{"formula": "reaction HI* → H* + I* on Ni/Si-terminated NiSi(010) (axes b < a < c)", "xc": "optB88-vdW//rev-vdW-DF2", "remark": "the same calculation in rev-vdW-DF2 missed its lab check; no saddle was found on the path", "energy barrier of the proposed pathway from the adsorbed reactant [eV]": 0.04, "highest energy on the proposed pathway, relative to the vapor-phase reactant [eV]": -0.40}
{"formula": "(CH₃)₃CNH₂ ligand loss from Mo((CH₃)₃CNH₂)(NH)* to give Mo(NH)* and (CH₃)₃CNH₂* on the Mo/N-terminated β-Mo₂N(001) surface", "xc": "RPBE//rev-vdW-DF2", "remark": "no saddle, and the path may rise further", "energy barrier of the proposed pathway from the adsorbed reactant [eV]": 0.79}
{"formula": "reaction Mo(C6H6)2* → Mo(cyclo[CCHCHCHCHCH])(C6H6)* + H* on Si-terminated tetragonal MoSi2(112) precovered with 15.7 Si per nm²", "case": "surface cell area 1.65 nm²", "xc": "r2SCAN+rVV10//rev-vdW-DF2", "remark": "the same calculation in rev-vdW-DF2 missed its lab check on clean surfaces' barriers; the surface itself rearranges; the layer rearranges into a lower form than its reference; the search may have missed a lower arrangement of the layer; the layer is metastable; the barrier may be too low, as DFT didn't follow the whole path; no saddle, as the path falls straight to the products; the top lies below the separated reactants or products", "energy barrier of the proposed pathway from the adsorbed reactant [eV]": -0.04, "highest energy on the proposed pathway, relative to the vapor-phase reactant [eV]": -1.25}
{"formula": "reaction Ru(PhEt)(chd)* → Ru(PhEt)* + chd* on Ru(0001) precovered with 5.0 H per nm²", "case": "1.59 nm² cell, PhEt: ethylbenzene, chd: 1,3-cyclohexadiene", "xc": "rev-vdW-DF2", "remark": "this method missed its lab check on clean surfaces' barriers; the search may have missed a lower arrangement of the layer; no saddle, and the path may rise further", "energy barrier of the proposed pathway from the adsorbed reactant [eV]": 3.07, "highest energy on the proposed pathway, relative to the vapor-phase reactant [eV]": 1.20}
{"formula": "H₂_ad → 2 H_ad on Ir(111) with a preadsorbed I layer of 6.8 atoms nm⁻²", "case": "surface cell area 1.03 nm²", "xc": "r2SCAN+rVV10//rev-vdW-DF2", "remark": "the same calculation in rev-vdW-DF2 missed its lab check on clean surfaces' barriers; an adsorbed state may be short-lived; getting through the layer probably has a higher barrier; no saddle was found on the path", "energy barrier of the proposed pathway from the adsorbed reactant [eV]": 0.10}
{"formula": "splitting of chemisorbed SiH₂F₂ into adsorbed SiHF₂ and a hydrogen adatom on Si-terminated Mo₃Si(110)", "xc": "rev-vdW-DF2", "remark": "this method missed its lab check; no saddle was found on the path; the top lies below the separated reactants or products", "energy barrier of the proposed pathway from the adsorbed reactant [eV]": 0.22, "highest energy on the proposed pathway, relative to the vapor-phase reactant [eV]": -1.24}
{"formula": "loss of one O atom from adsorbed WOBr₃ to the W(110) surface, leaving WBr₃* and O*", "xc": "RPBE//rev-vdW-DF2", "remark": "a bond is so stretched that an adsorbate may be little more than its pieces; the barrier may be far too high, as the path may not begin at the reactant's lowest pose; no saddle, as the path falls straight to the products; a reactant or product has no intact minimum; further bonds break past the saddle", "energy barrier of the proposed pathway from the adsorbed reactant [eV]": 0.58}
{"formula": "Al(CH₃)Br₂* → AlBr₂* + CH₃* on Al-terminated Al₃Ta(110)", "xc": "optB88-vdW//rev-vdW-DF2", "remark": "the same calculation in rev-vdW-DF2 missed its lab check; no saddle, and the path may rise further; the top lies below the separated reactants or products", "energy barrier of the proposed pathway from the adsorbed reactant [eV]": 0.43, "highest energy on the proposed pathway, relative to the vapor-phase reactant [eV]": -1.64}
{"formula": "Ti(HF)(NH)F₂* fragmentation step giving Ti(NH)F₂* + HF* on a TiN(100) slab with an N/Ti mixed termination", "xc": "rev-vdW-DF2", "remark": "this method missed its lab check; freeing the products takes more than this barrier; no saddle, as the path falls straight to the products; a reactant or product has no intact minimum", "energy barrier of the proposed pathway from the adsorbed reactant [eV]": 0.11}
{"formula": "reaction W((CH3)3CN)* → W* + (CH3)3CN* on Si-terminated tetragonal WSi2(112)", "xc": "RPBE//rev-vdW-DF2", "remark": "no saddle was found on the path", "energy barrier of the proposed pathway from the adsorbed reactant [eV]": 2.06}
{"formula": "Rh(CO)₄* → Rh(CO)₃* + CO* on Rh(111)", "xc": "RPBE//rev-vdW-DF2", "remark": "a ligand is bound by another atom than usual; no saddle, as the path falls straight to the products; the top lies below the separated reactants or products", "energy barrier of the proposed pathway from the adsorbed reactant [eV]": -0.05}
{"formula": "Al(C₂H₅)₃* fragmentation step giving Al(C₂H₅)₂* + C₂H₅* on an IrAl(110) slab with an Al/Ir mixed termination", "xc": "optB88-vdW//rev-vdW-DF2", "remark": "the same calculation in rev-vdW-DF2 missed its lab check; a bond is so stretched that an adsorbate may be little more than its pieces; it probably has a faster way to split; no saddle, as the path falls straight to the products; the top lies below the separated reactants or products", "energy barrier of the proposed pathway from the adsorbed reactant [eV]": -0.04}
{"formula": "NiF₂_ad → NiF_ad + F_ad on δ-Ni₂Si (100) (Ni-terminated, axes b < a < c)", "xc": "r2SCAN+rVV10//rev-vdW-DF2", "remark": "the same calculation in rev-vdW-DF2 missed its lab check; a pose with a barely broken bond is lower; may include the slab's own magnetism; no saddle, as the path falls straight to the products; the top lies below the separated reactants or products", "energy barrier of the proposed pathway from the adsorbed reactant [eV]": -0.17}
{"formula": "Pt(CH₃)₂* → Pt(CH₃)* + CH₃* on Pt(111)", "xc": "RPBE//rev-vdW-DF2", "remark": "no saddle, as the path falls straight to the products", "energy barrier of the proposed pathway from the adsorbed reactant [eV]": 0.61}
{"formula": "the reaction SiFI2* → SiFI* + I* on Si-terminated C49-TiSi2(021) (axes a < c < b)", "xc": "rev-vdW-DF2", "remark": "this method missed its lab check; no saddle, as the path falls straight to the products", "energy barrier of the proposed pathway from the adsorbed reactant [eV]": 0.06}
{"formula": "reaction Al(N(CH3)2)(CH3)2* → Al(N(CH3)2)(CH3)* + CH3* on Mo(110)", "xc": "optB88-vdW//rev-vdW-DF2", "remark": "the same calculation in rev-vdW-DF2 missed its lab check; no saddle, as the path falls straight to the products; the top lies below the separated reactants or products", "energy barrier of the proposed pathway from the adsorbed reactant [eV]": -0.05, "highest energy on the proposed pathway, relative to the vapor-phase reactant [eV]": -2.47}
{"formula": "reaction Cu(hfac)(cod)* → Cu(cod)* + hfac* on Cu(111)", "case": "cod: 1,5-cyclooctadiene, hfac: hexafluoroacetylacetonate", "xc": "r2SCAN+rVV10//rev-vdW-DF2", "remark": "the same calculation in rev-vdW-DF2 missed its lab check; no saddle was found on the path; the top lies below the separated reactants or products", "energy barrier of the proposed pathway from the adsorbed reactant [eV]": -0.25, "highest energy on the proposed pathway, relative to the vapor-phase reactant [eV]": -1.69}
{"formula": "cleavage of surface-bound NO into adsorbed N and O atoms on the Al-terminated (110) facet of γ-TiAl", "xc": "r2SCAN+rVV10//rev-vdW-DF2", "remark": "the same calculation in rev-vdW-DF2 missed its lab check; no saddle was found on the path; the slab's lower magnetic state isn't used", "energy barrier of the proposed pathway from the adsorbed reactant [eV]": 0.00}
{"formula": "reaction Ni(dmap)* → Ni* + dmap* on Ni(111)", "case": "dmap: 1-dimethylamino-2-propoxide", "xc": "optB88-vdW//rev-vdW-DF2", "remark": "the same calculation in rev-vdW-DF2 missed its lab check; close to its periodic image, so may depend on the cell's size; no saddle, as the path falls straight to the products", "energy barrier of the proposed pathway from the adsorbed reactant [eV]": 0.75}
{"formula": "Co(PF₃)₃* → Co(PF₃)₂* + PF₃* on Si-terminated CoSi₂(111)", "xc": "r2SCAN+rVV10//rev-vdW-DF2", "remark": "the same calculation in rev-vdW-DF2 missed its lab check; no saddle, as the path falls straight to the products; the top lies below the separated reactants or products", "energy barrier of the proposed pathway from the adsorbed reactant [eV]": -0.14}
{"formula": "CoH(PF₃)* fragmentation step giving CoH* + PF₃* on a CoSi(100) slab with an Co/Si mixed termination", "xc": "rev-vdW-DF2", "remark": "this method missed its lab check; no saddle, as the path falls straight to the products; the top lies below the separated reactants or products", "energy barrier of the proposed pathway from the adsorbed reactant [eV]": 0.03}
{"formula": "reaction Ir(cyclo[C(CHCH3)CHCHCHCH])(cod)* → Ir(cod)* + cyclo[C(CHCH3)CHCHCHCH]* on Si-terminated IrSi(011) (axes b < a < c)", "case": "cod: 1,5-cyclooctadiene", "xc": "r2SCAN+rVV10//rev-vdW-DF2", "remark": "the same calculation in rev-vdW-DF2 missed its lab check; no saddle was found on the path", "energy barrier of the proposed pathway from the adsorbed reactant [eV]": 0.35}
{"formula": "Ni–ring bond cleavage on Si-terminated NiSi₂(111) (Ni(cyclo[CCHCHCHCH])* → Ni* + cyclo[CCHCHCHCH]*)", "xc": "r2SCAN+rVV10//rev-vdW-DF2", "remark": "the same calculation in rev-vdW-DF2 missed its lab check; no saddle was found on the path", "energy barrier of the proposed pathway from the adsorbed reactant [eV]": 0.77}
{"formula": "reaction Al(acac)(CH3)2* → Al(acac)(CH3)* + CH3* on Al-terminated RuAl(100)", "case": "acac: acetylacetonate", "xc": "optB88-vdW//rev-vdW-DF2", "remark": "the same calculation in rev-vdW-DF2 missed its lab check; no saddle, as the path falls straight to the products", "energy barrier of the proposed pathway from the adsorbed reactant [eV]": 0.50, "highest energy on the proposed pathway, relative to the vapor-phase reactant [eV]": -2.32}